DFT results

Compound; Case; Method; Remark; Interatomic distance between the reacting hafnium and sulfur atoms at the transition state [Å]; Interatomic distance between the reacting hafnium and nitrogen atoms at the transition state [Å]; Interatomic distance between the reacting nitrogen and tungsten atoms at the transition state [Å]
clean W(110) surface; "reaction [C2H5S]* + Hf(NMe2)4 → NMe2* + [C2H5S]Hf(NMe2)3 (Hf(NMe2)4 = tetrakis(dimethylamido)hafnium) at a full inhibitor layer of diethyl disulfide (bound by Et2S2 → 2 C2H5S*; 2.7 per nm²), less one molecule per cell,, 1.48 nm² periodic slab model"; r2SCAN+rVV10; an unconfirmed saddle; 2.92; 3.54; 2.08